Computed values

bilayer of H-WSTe (S-W-Te from the bottom) in AbA CbC stacking, sites lettered from the bottom, anions in capitals; r²SCAN+rVV10 (remark: not checked against measurements; rough, as the gap is nearly or fully closed); Ev(Γ) vs. top-surface vacuum level -3.203 eV; layer-projected weight of the valence band maximum (VBM) on layer 1 from the bottom 98 %; layer-projected weight of the valence band maximum (VBM) on layer 2 from the bottom 2 %; K-point conduction-band minimum (CBM) measured from the upper-surface vacuum level -3.124 eV; CBM weight on layer 1 from the bottom 0.00 %; CBM weight on layer 2 from the bottom 100 %
a bilayer of SnSSe (S-Sn-Se from the bottom) in AbC AbC stacking, sites lettered from the bottom, anions in capitals; HSE06 on r²SCAN+rVV10 geometries (remark: not checked against measurements); top of the valence band at 0.04 of the distance from Γ to M referred to the vacuum level above -6.340 eV; layer-projected weight of the valence band maximum (VBM) on layer 1 from the bottom 99 %; layer-projected weight of the valence band maximum (VBM) on layer 2 from the bottom 1 %; energy of the conduction band bottom at M with the top-side vacuum level set to zero -4.866 eV; CBM weight on layer 1 from the bottom 9 %; CBM weight on layer 2 from the bottom 91 %
bilayer of BiTeI (Te-Bi-I from the bottom) in AbC AcB stacking, sites lettered from the bottom, anions in capitals; HSE06 on r²SCAN+rVV10 geometries (remark: not checked against measurements); valence band maximum with respect to the top-side vacuum level, at 0.24 of the Γ→K distance -6.375 eV; layer-projected weight of the valence band maximum (VBM) on layer 1 from the bottom 6 %; layer-projected weight of the valence band maximum (VBM) on layer 2 from the bottom 94 %; energy of the conduction band bottom at the zone centre with the top-side vacuum level set to zero -4.703 eV; CBM weight on layer 1 from the bottom 91 %; CBM weight on layer 2 from the bottom 9 %
ZrSSe-on-SnS2 bilayer, AbC AbC stacked, with the ZrSSe layer ordered Se-Zr-S upward, sites lettered from the bottom, anions in capitals, strained to a common lattice; optB86b-vdW (remark: not checked against measurements); valence band maximum with respect to the top-surface vacuum level -5.932 eV; E_CBM w.r.t. the vacuum above the top surface -5.449 eV
a bilayer of SnSSe (Se-Sn-S from the bottom) on PtSe2 in AbC BcA stacking, sites lettered from the bottom, anions in capitals, strained to a common lattice; LDA (remark: not checked against measurements); valence band maximum with respect to the top-surface vacuum level -5.892 eV; E_CBM w.r.t. the vacuum above the top surface -5.555 eV
bilayer of GaSe-type Ga2SSe (Se-Ga-Ga-S from the bottom) on ZrS2 in AbC BaaB stacking, sites lettered from the bottom, anions in capitals, strained to a common lattice; r²SCAN+rVV10 (remark: not checked against measurements); valence band maximum with respect to the top-side vacuum level, at 0.21 of the Γ→K distance -6.288 eV; layer-projected weight of the valence band maximum (VBM) on layer 1 from the bottom 8 %; layer-projected weight of the valence band maximum (VBM) on layer 2 from the bottom 92 %; energy of the conduction band bottom at M with the top-side vacuum level set to zero -5.515 eV; CBM weight on layer 1 from the bottom 99 %; CBM weight on layer 2 from the bottom 1 %
bilayer of GaSe-type GaInSe2 (Se-Ga-In-Se from the bottom) on GaSe-type GaInSe2 (Se-In-Ga-Se from the bottom) in AbbA CbbC stacking, sites lettered from the bottom, anions in capitals; optB86b-vdW (remark: not checked against measurements); valence band maximum with respect to the top-surface vacuum level -5.827 eV; E_CBM w.r.t. the vacuum above the top surface -4.846 eV
bilayer of GaSe-type In2SeTe (Se-In-In-Te from the bottom) in AbbA CbbC stacking, sites lettered from the bottom, anions in capitals; LDA (remark: not checked against measurements); valence band maximum with respect to the top-surface vacuum level -5.208 eV; E_CBM w.r.t. the vacuum above the top surface -4.473 eV
bilayer of HfSSe (Se-Hf-S from the bottom) on HfSSe (S-Hf-Se from the bottom) in AbC AcB stacking, sites lettered from the bottom, anions in capitals; rev-vdW-DF2 (remark: not checked against measurements); valence band maximum with respect to the top-surface vacuum level -5.816 eV; E_CBM w.r.t. the vacuum above the top surface -5.194 eV
a bilayer of HfSSe (S-Hf-Se from the bottom) on HfSe2 in AbC BaC stacking, sites lettered from the bottom, anions in capitals, strained to a common lattice; r²SCAN+rVV10 (remark: not checked against measurements); Ev(Γ) vs. top-surface vacuum level -5.899 eV; layer-projected weight of the valence band maximum (VBM) on layer 1 from the bottom 99 %; layer-projected weight of the valence band maximum (VBM) on layer 2 from the bottom 1 %; energy of the conduction band bottom at M with the top-side vacuum level set to zero -5.086 eV; CBM weight on layer 1 from the bottom 99 %; CBM weight on layer 2 from the bottom 1 %
a parallel bilayer of MgBr2 on ZrSe2 in AbC BcA stacking, sites lettered from the bottom, anions in capitals, strained to a common lattice; optB86b-vdW (remark: not checked against measurements); valence band maximum with respect to the top-surface vacuum level -5.669 eV; E_CBM w.r.t. the vacuum above the top surface -5.197 eV
6L WS2 stack with AbA BcB AbA CaC BcB CaC stacking, sites lettered from the bottom, anions in capitals; rev-vdW-DF2 with spin-orbit coupling (remark: not checked against measurements); Ev(Γ) vs. top-surface vacuum level -5.280 eV; layer-projected weight of the valence band maximum (VBM) on layer 1 from the bottom 10 %; layer-projected weight of the valence band maximum (VBM) on layer 2 from the bottom 40 %; layer-projected weight of the valence band maximum (VBM) on layer 3 from the bottom 34 %; layer-projected weight of the valence band maximum (VBM) on layer 4 from the bottom 12 %; layer-projected weight of the valence band maximum (VBM) on layer 5 from the bottom 2 %
bilayer of GaSe-type GaInS2 (S-Ga-In-S from the bottom) on HfSe2 in AbC AccA stacking, sites lettered from the bottom, anions in capitals, strained to a common lattice; r²SCAN+rVV10 (remark: not checked against measurements); Ev(Γ) vs. top-surface vacuum level -6.225 eV; layer-projected weight of the valence band maximum (VBM) on layer 1 from the bottom 100 %; layer-projected weight of the valence band maximum (VBM) on layer 2 from the bottom 0.00 %; energy of the conduction band bottom at M with the top-side vacuum level set to zero -5.373 eV; CBM weight on layer 1 from the bottom 99 %; CBM weight on layer 2 from the bottom 1 %
monolayer PbGeSSe in the SnS structure (Ge, S above, Pb, Se below), relaxed from a polar start; r²SCAN+rVV10 (remark: not checked against measurements; another form is lower than the polar one); EV − E_vac(top) at 0.80 along Γ→X -5.533 eV; Y-point conduction-band minimum (CBM) measured from the upper-surface vacuum level -4.192 eV
a 4-layer stack of GaS in AbbA BccB CbbC AccA stacking, sites lettered from the bottom, anions in capitals; r²SCAN+rVV10 (remark: not checked against measurements); valence band maximum with respect to the top-side vacuum level, at 0.07 of the Γ→K distance -5.965 eV; layer-projected weight of the valence band maximum (VBM) on layer 1 from the bottom 13 %; layer-projected weight of the valence band maximum (VBM) on layer 2 from the bottom 37 %; layer-projected weight of the valence band maximum (VBM) on layer 3 from the bottom 37 %; layer-projected weight of the valence band maximum (VBM) on layer 4 from the bottom 13 %; energy of the conduction band bottom at M with the top-side vacuum level set to zero -3.894 eV
single-layer GaSe-structured InTe atop a polar single layer of α-In2Se3-structured Ga2Se3, √3×√3 on 2×2 cells, rotated by 30°, the polar layer strained to fit, the polar layer's dipole towards GaSe-type InTe, which lies on its fourfold side; r²SCAN+rVV10 (remark: not checked against measurements); valence band maximum relative to the vacuum above (at 0.54 of the way from Γ to M in the supercell's folded zone) -4.962 eV; layer-projected weight of the valence band maximum (VBM) on layer 1 from the bottom 100 %; layer-projected weight of the valence band maximum (VBM) on layer 2 from the bottom 0.00 %; CBM at Γ of the folded supercell Brillouin zone, referenced to the top vacuum level -3.763 eV; CBM weight on layer 1 from the bottom 22 %; CBM weight on layer 2 from the bottom 78 %
bilayer of boron phosphide on WSSe (S-W-Se from the bottom) in AbA Ca stacking, sites lettered from the bottom, anions in capitals, strained to a common lattice; optB86b-vdW (remark: not checked against measurements); valence band maximum with respect to the top-surface vacuum level -5.046 eV; E_CBM w.r.t. the vacuum above the top surface -4.354 eV
CdI2-type ZnBr2 layer stacked antiparallel on SnS2 in the AbC AcB configuration, sites lettered from the bottom, anions in capitals, strained to a common lattice; r²SCAN+rVV10 (remark: not checked against measurements); top of the valence band at 0.32 of the distance from Γ to M referred to the vacuum level above -7.075 eV; layer-projected weight of the valence band maximum (VBM) on layer 1 from the bottom 96 %; layer-projected weight of the valence band maximum (VBM) on layer 2 from the bottom 4 %; energy of the conduction band bottom at M with the top-side vacuum level set to zero -5.102 eV; CBM weight on layer 1 from the bottom 98 %; CBM weight on layer 2 from the bottom 2 %
an antiparallel bilayer of CdI2-type CaCl2 in AbC AcB stacking, sites lettered from the bottom, anions in capitals; rev-vdW-DF2 with spin-orbit coupling (remark: not checked against measurements); valence band maximum with respect to the top-side vacuum level, at 0.19 of the Γ→K distance -8.190 eV; layer-projected weight of the valence band maximum (VBM) on layer 1 from the bottom 42 %; layer-projected weight of the valence band maximum (VBM) on layer 2 from the bottom 58 %; energy of the conduction band bottom at M with the top-side vacuum level set to zero -2.753 eV; CBM weight on layer 1 from the bottom 76 %; CBM weight on layer 2 from the bottom 24 %
bilayer of α-In2Se3-type Ga2Te3 (fourfold side down) in AbBcA BcCaB stacking, sites lettered from the bottom, anions in capitals; rev-vdW-DF2 (remark: not checked against measurements; rough, as the gap is nearly or fully closed; a layer's own planes slip at some shifts, so it may keep its form only by symmetry); valence band maximum with respect to the top-surface vacuum level -5.273 eV; E_CBM w.r.t. the vacuum above the top surface -5.336 eV
bilayer of BiTeBr (Br-Bi-Te from the bottom) on BiTeBr (Te-Bi-Br from the bottom) in AbC AcB stacking, sites lettered from the bottom, anions in capitals; r²SCAN+rVV10 (remark: not checked against measurements); valence band maximum with respect to the top-side vacuum level, at 0.20 of the Γ→K distance -5.945 eV; layer-projected weight of the valence band maximum (VBM) on layer 1 from the bottom 42 %; layer-projected weight of the valence band maximum (VBM) on layer 2 from the bottom 58 %; energy of the conduction band bottom at the zone centre with the top-side vacuum level set to zero -4.098 eV; CBM weight on layer 1 from the bottom 55 %; CBM weight on layer 2 from the bottom 45 %
PtS2-supported PtSSe layer (S-Pt-Se bottom to top) in AbC BcA registry, sites lettered from the bottom, anions in capitals, strained to a common lattice; HSE06 on r²SCAN+rVV10 geometries (remark: not checked against measurements); valence band maximum with respect to the top-side vacuum level, at 0.25 of the Γ→K distance -5.713 eV; layer-projected weight of the valence band maximum (VBM) on layer 1 from the bottom 41 %; layer-projected weight of the valence band maximum (VBM) on layer 2 from the bottom 59 %; E_CBM(0.73 Γ→K) − E_vac (top side) -3.961 eV; CBM weight on layer 1 from the bottom 20 %; CBM weight on layer 2 from the bottom 80 %
monolayer SnGeSSe in the SnS structure (Ge, S above, Sn, Se below), relaxed from a polar start; HSE06 on r²SCAN+rVV10 geometries (remark: not checked against measurements); EV − E_vac(top) at 0.76 along Γ→X -5.487 eV; Y-point conduction-band minimum (CBM) measured from the upper-surface vacuum level -3.824 eV
bilayer of GaSe-type Ga2SeTe (Se-Ga-Ga-Te from the bottom) on SnSe2 in AbC AccA stacking, sites lettered from the bottom, anions in capitals, strained to a common lattice; r²SCAN+rVV10 (remark: not checked against measurements); Ev(Γ) vs. top-surface vacuum level -5.161 eV; layer-projected weight of the valence band maximum (VBM) on layer 1 from the bottom 0.00 %; layer-projected weight of the valence band maximum (VBM) on layer 2 from the bottom 100 %; energy of the conduction band bottom at M with the top-side vacuum level set to zero -4.880 eV; CBM weight on layer 1 from the bottom 96 %; CBM weight on layer 2 from the bottom 4 %